First-principles data

Task: estimate the rev-vdW-DF2 result for the reaction Si3H8* → SiH3SiH2SiH2* + H* on Si-terminated C54-TiSi2(111) precovered with 5.9 I per nm² (1.36 nm² cell) (remark: this method missed its lab check on clean surfaces' barriers; the surface itself rearranges; an adsorbed state may be short-lived; the layer has a lower arrangement that the search missed; the layer rearranges into a higher form than its reference, and a lower one may exist).
Answer: reverse activation barrier from the separately adsorbed products 1.11 eV

Q: What does r²SCAN+rVV10//rev-vdW-DF2 give for SiH4* → SiH3* + H* on F-precovered, Si-terminated tetragonal WSi2(112) (16.9 F/nm²) (supercell area of 1.24 nm²) (remark: the same calculation in rev-vdW-DF2 missed its lab check on clean surfaces' barriers; the surface itself rearranges; the layer rearranges into a lower form than its reference; the layer rearranges into a higher form than its reference, and a lower one may exist; the layer has a lower arrangement that the search missed; may include a further rebuilding of the surface)?
A: The reverse activation barrier from the separately adsorbed products is 1.71 eV.

Task: estimate the optB88-vdW//rev-vdW-DF2 result for the reaction Al(CH3)3* → Al(CH3)2* + CH3* on Al-terminated γ-TiAl(110) precovered with 4.4 N(CH3)2 per nm² (supercell area of 1.37 nm²) (remark: the same calculation in rev-vdW-DF2 missed its lab check on clean surfaces' barriers; the layer rearranges into a higher form than its reference, and a lower one may exist; the saddle has no imaginary mode on a rigid slab).
Answer: reverse activation barrier from the separately adsorbed products 1.42 eV

Task: estimate the optB88-vdW//rev-vdW-DF2 result for the reaction SiHCl3* → SiHCl2* + Cl* on Ni-terminated δ-Ni2Si(100) (axes b < a < c) precovered with 2.9 CH2CHCH2 per nm² (1.05 nm² cell) (remark: the same calculation in rev-vdW-DF2 missed its lab check on clean surfaces' barriers; the barrier may be too high, as the path starts above the reactants' lowest state; the layer rearranges into a higher form than its reference, and a lower one may exist).
Answer: reverse activation barrier from the separately adsorbed products 1.12 eV, energy of the transition state relative to the gas-phase reactant -0.23 eV and energy of the transition state less that on the clean surface, both relative to the gas 1.00 eV

Q: What does r²SCAN+rVV10//rev-vdW-DF2 give for the reaction SiH2Cl2* → SiH2Cl* + Cl* on Si-terminated MnP-type RhSi(011) (axes b < a < c) precovered with 4.4 CH2CHCH2 per nm² (supercell area of 1.58 nm²) (remark: the same calculation in rev-vdW-DF2 missed its lab check on clean surfaces' barriers; the layer rearranges into a higher form than its reference, and a lower one may exist; the barrier may be too high, as the path starts above the reactants' lowest state)?
A: The reverse activation barrier from the separately adsorbed products is 2.70 eV.

Task: estimate the r²SCAN+rVV10//rev-vdW-DF2 result for the reaction IrCl* → Ir* + Cl* on Al/Ir-terminated IrAl(110) precovered with 6.8 Al(CH3) per nm² (supercell area of 1.02 nm²) (remark: the same calculation in rev-vdW-DF2 missed its lab check on clean surfaces' barriers; the layer rearranges into a higher form than its reference, and a lower one may exist; an adsorbed state may be short-lived; only an estimate, as no saddle converged).
Answer: reverse activation barrier from the separately adsorbed products 0.22 eV

Task: estimate the rev-vdW-DF2 result for SiH3Cl* → SiH3* + Cl* on F-precovered, Si-terminated tetragonal MoSi2(112) (16.9 F/nm²) (supercell area of 1.24 nm²) (remark: this method missed its lab check on clean surfaces' barriers; the surface itself rearranges; the layer rearranges into a higher form than its reference, and a lower one may exist; the layer has a lower arrangement that the search missed; may include a further rebuilding of the surface).
Answer: reverse activation barrier from the separately adsorbed products 1.54 eV

Task: estimate the optB88-vdW//rev-vdW-DF2 result for the dissociation of adsorbed N2H4 into 2 adsorbed NH2 on Ir(211) with 9.1 preadsorbed NH per nm² (supercell area of 1.09 nm²) (remark: the same calculation in rev-vdW-DF2 missed its lab check on clean surfaces' barriers; the layer rearranges into a higher form than its reference, and a lower one may exist; the barrier may be too high, as the path starts above the reactants' lowest state; the saddle has no imaginary mode on a rigid slab; the barrier may be too low, as DFT didn't follow the whole path).
Answer: reverse activation barrier from the separately adsorbed products 1.89 eV

Task: estimate the r²SCAN+rVV10//rev-vdW-DF2 result for the reaction HCl* → Cl* + H* on Si-terminated CoSi2(111) precovered with 5.4 N per nm² (supercell area of 1.12 nm²) (remark: the same calculation in rev-vdW-DF2 missed its lab check on clean surfaces' barriers; the surface itself rearranges; the layer rearranges into a lower form than its reference; counts from the reactant's rearranged layer; may include a further rebuilding of the surface; the layer is metastable).
Answer: reverse activation barrier from the separately adsorbed products 1.40 eV

Q: What does RPBE//rev-vdW-DF2 give for the conversion of surface-bound H2 to 2 H adatoms on the Rh(211) facet with an EtCp surface density of 2.2 per nm² (supercell area of 1.78 nm²) (remark: the layer rearranges into a higher form than its reference, and a lower one may exist; the search may have missed a lower arrangement of the layer)?
A: The reverse activation barrier from the separately adsorbed products is 0.93 eV and the energy of the transition state relative to the gas-phase reactant is 0.31 eV.

Task: estimate the optB88-vdW//rev-vdW-DF2 result for HCl dissociation (HCl* → Cl* + H*) on Al/Rh-terminated RhAl(110) carrying 6.9 preadsorbed Cl per square nanometre (supercell area of 1.01 nm²) (remark: the same calculation in rev-vdW-DF2 missed its lab check on clean surfaces' barriers).
Answer: reverse activation barrier from the separately adsorbed products 1.14 eV

Q: What does rev-vdW-DF2 give for the decomposition of SiH2Cl2* to SiH2Cl* + Cl* over silicon-terminated NiSi2(111) with preadsorbed nickel (15.6 atoms/nm²) (supercell area of 1.15 nm²) (remark: this method missed its lab check on clean surfaces' barriers)?
A: The reverse activation barrier from the separately adsorbed products is 0.36 eV and the energy of the transition state relative to the gas-phase reactant is -1.61 eV.

Task: estimate the RPBE//rev-vdW-DF2 result for the reaction TaF* → Ta* + F* on Si-terminated TaSi2(10-12) precovered with 3.9 Cl per nm² (1.53 nm² cell) (remark: an adsorbed state may be short-lived).
Answer: reverse activation barrier from the separately adsorbed products 0.06 eV

Task: estimate the RPBE//rev-vdW-DF2 result for bond scission SiH3CH3* → SiH2CH3* + H* on Ru/Si-terminated CsCl-structure RuSi(110) bearing 6.2 coadsorbed CO per nm² (supercell area of 0.97 nm²).
Answer: reverse activation barrier from the separately adsorbed products 0.90 eV, energy of the transition state relative to the gas-phase reactant 0.76 eV and energy of the transition state less that on the clean surface, both relative to the gas 1.24 eV

Q: What does optB88-vdW//rev-vdW-DF2 give for HCHO(ads) → HCO(ads) + H(ads) on Ru(0001) at a CH2CHCHCH2 precoverage of 2.0 nm⁻² (supercell area of 1.02 nm²) (remark: the same calculation in rev-vdW-DF2 missed its lab check on clean surfaces' barriers; an adsorbed state may be short-lived)?
A: The reverse activation barrier from the separately adsorbed products is 0.63 eV.

Q: What does RPBE//rev-vdW-DF2 give for the reaction SiHCl3* → SiHCl2* + Cl* on Co/Si-terminated CoSi(100) precovered with 3.4 CO per nm² (1.17 nm² cell) (remark: only an estimate, as no saddle converged)?
A: The reverse activation barrier from the separately adsorbed products is 0.57 eV and the energy of the transition state relative to the gas-phase reactant is 0.06 eV.

Q: What does optB88-vdW//rev-vdW-DF2 give for Mo(PF3)6(a) → Mo(PF3)5(a) + PF3(a) on oxygen-precovered molybdenum (110) at 6.8 O nm⁻² (supercell area of 1.75 nm²) (remark: the same calculation in rev-vdW-DF2 missed its lab check on clean surfaces' barriers; a bond is so stretched that an adsorbate may be little more than its pieces)?
A: The reverse activation barrier from the separately adsorbed products is 1.89 eV.

Q: What does r²SCAN+rVV10//rev-vdW-DF2 give for the decomposition of SiH4* to SiH3* + H* over silicon-terminated NbSi2(10-12) with preadsorbed iodine (5.2 atoms/nm²) (supercell area of 1.53 nm²) (remark: the same calculation in rev-vdW-DF2 missed its lab check on clean surfaces' barriers; the layer rearranges into a higher form than its reference, and a lower one may exist; an adsorbed state may be short-lived; the surface itself rearranges)?
A: The reverse activation barrier from the separately adsorbed products is 0.81 eV.

Q: What does r²SCAN+rVV10//rev-vdW-DF2 give for the reaction SiH4* → SiH3* + H* on Si-terminated IrSi(011) (axes b < a < c) precovered with 4.4 PF3 per nm² (supercell area of 1.57 nm²) (remark: the same calculation in rev-vdW-DF2 missed its lab check on clean surfaces' barriers; an adsorbed state may be short-lived; the saddle is mainly another motion than the bond's breaking)?
A: The reverse activation barrier from the separately adsorbed products is 1.05 eV.

Task: estimate the rev-vdW-DF2 result for SiH2I2* dissociating to SiH2I* + I* on Ni/Si-terminated NiSi(111) at 1.9 Me-amd/nm² (1.54 nm² cell, Me-amd: N,N'-dimethylacetamidinate) (remark: this method missed its lab check on clean surfaces' barriers; the layer rearranges into a higher form than its reference, and a lower one may exist; the saddle has no imaginary mode on a rigid slab; the search may have missed a lower arrangement of the layer; the barrier may be too low, as DFT didn't follow the whole path).
Answer: reverse activation barrier from the separately adsorbed products 1.34 eV

Q: What does optB88-vdW//rev-vdW-DF2 give for the reaction SiH4* + F* → SiH3* + HF* on Si-terminated PtSi(011) (axes b < a < c) precovered with 5.1 F per nm² (supercell area of 1.58 nm²) (remark: the same calculation in rev-vdW-DF2 missed its lab check on clean surfaces' barriers; the barrier may be too high, as the path starts above the reactants' lowest state)?
A: The reverse activation barrier from the separately adsorbed products is 1.46 eV and the energy of the transition state less that on the clean surface, both relative to the gas is 0.91 eV.

Task: estimate the optB88-vdW//rev-vdW-DF2 result for the reaction HF* → F* + H* on Si-terminated Mo3Si(110) precovered with 17.7 F per nm² (1.35 nm² cell) (remark: the same calculation in rev-vdW-DF2 missed its lab check on clean surfaces' barriers; the surface itself rearranges; the layer rearranges into a higher form than its reference, and a lower one may exist; the barrier may be too high, as the path starts above the reactants' lowest state).
Answer: reverse activation barrier from the separately adsorbed products 1.81 eV

Task: estimate the RPBE//rev-vdW-DF2 result for Al(CH3)3* → Al(CH3)2* + CH3* on Al-terminated θ-CuAl2(001) with 6.8 preadsorbed I atoms per nm² (supercell area of 1.46 nm²) (remark: the surface itself rearranges; the layer rearranges into a higher form than its reference, and a lower one may exist; only an estimate, as no saddle converged).
Answer: reverse activation barrier from the separately adsorbed products 0.79 eV